the aqueous half-reaction [Ru(OH)4(H2O)2] + H⁺ + e⁻ ⇌ [Ru(OH)3(H2O)3] was studied in ωB97M-V/SMD//B3LYP-D4 with 12 explicit outer waters (remark: the method's mean absolute error on like measurements is 0.19 V), where its standard reduction potential on the SHE scale equals 0.81 V.